First-principles data

* CuAl(S1−xSex)2 (x = 0.375) [I-42d, no. 122], random mixed crystal: r2SCAN average volume per atom 20 Å^3/atom